Computed values

Ti5In3 in Cmmm, No. 65
functional: hybrid DFT (HSE06)
elastic Debye temperature θ_D: 355.3 K

Zn2In2GaGe in P-1, No. 2, P-1 order with 67% unlike pairs
functional: hybrid DFT (HSE06)
remark: doubtful: it includes the strain energy of another functional's geometry
E_f: 0.11 eV/atom